At the r2SCAN meta-GGA level, a Ga atom (bonded to 4 O; 2.92 Å from the defect) at an O vacancy (charge +2; the missing O was bonded to 2 In and 1 Ga; nearest metals In at 2.3 Å, Ga at 2.9 Å, In at 3.0 Å, Ga at 3.7 Å and Ga at 3.8 Å) in amorphous InGaZnO4 (remark: such values missed their lab check; a learned potential made the glass) shows a quadrupole interaction constant C_Q of the ⁷¹Ga nucleus of 19.1 MHz and a η (EFG) of 0.57.